When tetragonal Al₂BAs₃ (I4̄m2) ((110) plane strained biaxially by -1.5%) is calculated with DFT-PBEsol, the perpendicular strain ε⊥ along the (110) normal is 1.445 %.